Simulation summary

DFT (r2SCAN) gives G-phase Ge7Mg6Ni16 a Vzz at the Mg nucleus of 0.73 ×10²¹ V/m², a (Vxx − Vyy)/Vzz at the Mg site of 0.00, an absolute value of eQV_zz/h at the magnesium nucleus of 3.52 MHz and a highest nuclear quadrupole resonance frequency of magnesium of 1.05 MHz.
DFT (r2SCAN) predicts that Mo4V2W3 (P-3m1) has a spectral width of the indefinite-permittivity range of 0.00 eV and a mean ε2 over 800–2500 nm (interband only, no Drude term) of 35.
r2SCAN+U predicts that F5ORb2TlV (I4mm) has a NN V–O separation of 1.64 angstrom, a NN V–F separation of 1.94 angstrom, a NN Tl–F separation of 2.55 angstrom and a NN Rb–F separation of 3.06 angstrom.
r2SCAN+rVV10 predicts that NaCmCl4 (P-1) has a hole effective mass at 8 degrees from the direction perpendicular to the ab plane of 2.1 m_0, a hole effective mass at 2° from the b axis of 6.6 m_0 and a valence-band hole effective mass at an angle of 9° to the reciprocal axis a* of 20 m_0.
DFT (r2SCAN) predicts that Ir6TiV (P4/mmm) has a Ti-3d N(EF) per eV per Ti atom of 0.21, a V-3d N(EF) per eV per V atom of 0.40 and an Ir-5d N(EF) per eV per Ir atom of 0.45.
DFT (r2SCAN) predicts that IrZn (P-6m2) has an average Bader charge of Ir of -0.53 e and an average Bader charge of Zn of 0.53 e.
DFT (r2SCAN) predicts that C4Nb6Ni (Cmcm) has a product of resistivity and electron mean free path along the least favourable axis of 34.7 ×10⁻¹⁶ Ω m².
r2SCAN+U gives NaNpTaO6 (P-31c) a NN Ta–O separation of 1.99 angstrom, a NN Np–O separation of 2.07 angstrom and a NN Na–O separation of 2.49 angstrom.